DFT results

orthorhombic ordered Fe3Ni4Al0.5Ga0.5 (Cmmm) by HISS (remark: doubtful: it includes the strain energy of another functional's geometry) -> ΔE_mix vs. I4/mmm Fe3Ni4Ga and I4/mmm Fe3Ni4Al -3.210 meV/atom